Hf3Ta2Ge3 (P63/mcm, no. 193), (10-11)-oriented surface by r²SCAN+rVV10 -> vacuum work function 3.88 eV
YAl2Si2 (P-3m1, no. 164), (10-13)-oriented surface by r2SCAN -> vacuum work function 4.19 eV
WFeB (Pnma, no. 62), (1 1 2)-oriented surface by r2SCAN -> vacuum work function 4.72 eV
HfCuSiAs (P4/nmm, no. 129), (1 0 3)-oriented surface by r2SCAN -> vacuum work function 4.33 eV
Zr2Nb2C3 (C2/m, no. 12), (1 0 1)-oriented surface by r2SCAN -> vacuum work function 3.64 eV
SrMg5Sn2 (Immm, no. 71), (1 0 3)-oriented surface by r2SCAN -> vacuum work function 3.94 eV
V-phase Sc2AlSi2, (2 1 0)-oriented surface by r2SCAN -> vacuum work function 4.36 eV
CrTiN2 (R-3m, no. 166), (10-14)-oriented surface by r2SCAN -> vacuum work function 3.22 eV
Sc2MgGa2 (P4/mbm, no. 127), (2 0 1)-oriented surface by r2SCAN -> vacuum work function 4.03 eV
BaPdO3 (Pm-3m), (110) surface by r2SCAN -> vacuum work function 5.65 eV
UNiAs2 (P4/nmm, no. 129), (1 0 1)-oriented surface by r2SCAN -> vacuum work function 4.48 eV
Mn3FeCo4 (P4/mmm, no. 123), (1 1 1)-oriented surface by r2SCAN -> vacuum work function 4.36 eV